MnSn in P6/mmm, (10-10) surface, 7.7 Å film by DFT-HSE06 -> E_vac − E_F 4.23 eV